Calculations on an O atom (bonded to 1 In and 3 Zn at 1.90 to 2.27 Å) in melt-quenched amorphous InGaZnO4 (quench rate 270 K/ps) (pristine structure from quench run 3) with LAK on r²SCAN geometries (remark: such values missed their lab check; a learned potential made the glass) yield a nuclear quadrupole coupling constant C_Q of ¹⁷O of 1.33 MHz.